InP (F-43m) with C on 6.25% of the In sites (1.2×10²¹ cm⁻³), periodic array of neutral dopants, at the undoped r2SCAN+rVV10 lattice, site symmetry 3m, no spin-orbit coupling / TASK on r²SCAN geometries (remark: not checked against measurements; another form is close in energy, and other methods may prefer it; the valence band edge is ill-defined) / calculated mean height above the valence band edge of the minority-spin impurity band in the forbidden gap: 1.41 eV / calculated low-energy edge of the spin-minority impurity band (IB) in the forbidden gap, measured from the VB top: 1.21 eV / calculated minority-spin in-gap impurity band maximum above the valence band edge: 1.48 eV / electron filling of the in-gap impurity band (minority spin): 0.0 % / fraction of the minority-spin in-gap impurity band localized on C: 28 % / degree of localisation of the minority-spin in-gap impurity band on the atoms neighbouring C: 18 %
4H-SiC (P63mc) with B on 2.78% of the C sites (1.3×10²¹ cm⁻³), periodic array of neutral dopants, site beside 4 Si (quasi-cubic), at the undoped r2SCAN lattice, site symmetry 3m, no spin-orbit coupling / TASK on r²SCAN geometries (remark: not checked against measurements; another form is close in energy, and other methods may prefer it; its carriers are neither clearly free nor bound; the valence band edge is ill-defined) / calculated mean height above the valence band edge of the minority-spin impurity band in the forbidden gap: 0.26 eV / calculated low-energy edge of the spin-minority impurity band (IB) in the forbidden gap, measured from the VB top: -0.11 eV / calculated minority-spin in-gap impurity band maximum above the valence band edge: 0.49 eV / electron filling of the in-gap impurity band (minority spin): 34 % / fraction of the minority-spin in-gap impurity band localized on B: 20 % / degree of localisation of the minority-spin in-gap impurity band on the atoms neighbouring B: 19 %